Calculated properties

Crystal; Symmetry; Case; Theory; Remark; Result
KCrS2; P-3m1; (11-20) surface, 3.6 Å film; PBEsol+DMFT; -; "maximum PM-phase persistent d-shell moment 2.893 Bohr magnetons; largest equal-time local magnetic moment of any d shell 3.198 Bohr magnetons"
Ta4CoRu7Al4; #215; -; PBEsol+DMFT; -; "maximum PM-phase persistent d-shell moment 0.506 Bohr magnetons; largest equal-time local magnetic moment of any d shell 1.460 Bohr magnetons; QP mass enhancement 1.601"
FeAlGe; #129; (001) face, 5.5-Å-thick slab; PBEsol+DMFT; -; "maximum PM-phase persistent d-shell moment 0.248 Bohr magnetons; largest equal-time local magnetic moment of any d shell 1.646 Bohr magnetons; QP mass enhancement 1.274"
GeCu2O4; #70; -; PBEsol+DMFT; not the ground state; "maximum PM-phase persistent d-shell moment 0.851 Bohr magnetons; largest equal-time local magnetic moment of any d shell 0.938 Bohr magnetons"